## B substituting for Si at the Σ9 (221)[1-10] symmetric tilt grain boundary in fluorite CoSi2, substituting for Si 2.0 Å from the boundary plane, one solute atom per 1.27 nm²
DFT-r2SCAN results
remark: not checked against measurements
bulk-to-segregation-site energy difference for the solute, substitutional in bulk CoSi2 as reference (negative = exothermic segregation): -1.17 eV

## substitution of Si by Co at the coincidence interface formed by the Si-terminated (111) surface of CoSi2 and the N-terminated (0001) surface of WC-type TaN, one antisite atom per 0.86 nm², matched at 7:12 surface cells, rotated by 10.9°, TaN strained by -2.2% and -2.2%
DFT-PBEsol results
remark: not checked against measurements; an idealized interface, with no sites tried inside the TaN; a lower structure may exist; the clean interface may be only metastable; the antisite atom relaxes over 1 Å off that site
segregation energy at the most stable site, relative to a substitutional site in bulk CoSi2 (negative = favorable segregation): -0.55 eV